Calculated properties

Formula; Symmetry; Case; Functional; Remark; Result
Br4Sb4Se3Te; #156; -; MACE-MPA-0+D3(BJ) (machine-learned potential); -; "C44 9.13 GPa; frequency of the highest optical mode at Γ in the computed cell 196.4 cm-1; enthalpy of mixing ΔH_mix from the P3m1 end members SbTeBr and SbSeBr 3.750 meV/atom; Hill-averaged Poisson ratio 0.297"
Pb2STe; -; nanosheet; DFT-LDA; doubtful; IP 4.6 eV
Sb5Sc6Se; #12; (010) slab, film 18.3 angstroms in thickness; DFT (r2SCAN); -; DOS within ~0.2 eV of E_F 0.351 states/eV per atom
Al3As6Ga5P2; #6; neutral phosphorus-site vacancy (next to 2 Al and 2 Ga), 32-atom simulation cell, with respect to the elemental phases; PET-OMat-S+D3(BJ) (machine-learned potential); -; formation energy 3.4 eV
CaCu2Mg2; #139; (100) slab, film 6.2 angstroms in thickness; r2SCAN+D3(BJ)-ATM; -; work function Φ 3.5 eV
BaCd2; #74; (110) slab, film 8.8 angstroms in thickness; DFT (PBEsol); -; DOS within ~0.2 eV of E_F 0.884 states/eV per atom
Au2CuSn3; #12; (100) slab, film 19.5 angstroms in thickness; DFT (PBEsol); -; DOS within ~0.2 eV of E_F 0.383 states/eV per atom
Ca2Pd6Sb3; #157; -; OFR2; -; DOS within ~0.4 eV of E_F 0.389 states/eV per atom